First-principles data

Compound & Space group & Theory & Remark & B_0 [GPa] \\
\hline
AlTi4W5 & P4/mmm & EAM (force field) & doubtful: it relaxed to a cell whose proportions differ from the given one's by over 8% & 233 \\
La3Cu2 & I4/mmm & SevenNet-l3i5 (machine-learned potential) & doubtful: it relaxed to a cell whose proportions differ from the given one's by over 8% & 43 \\